Simulation summary

When NbPd2 [Immm] is calculated with DFT (LDA), the average DOS within approximately ±0.2 eV of the Fermi level is 0.627 states/eV per atom and the average Fermi velocity is 5.400 10⁵ m/s. When Fe2HfSi2(010) [No. 57] (3.5 Å film) is calculated with vdW-DF-C09, the average DOS within approximately ±0.2 eV of the Fermi level is 0.742 states/eV per atom, the spin polarization around the Fermi energy is -21.70 % and the maximum atom-resolved spin moment is 1.360 μB.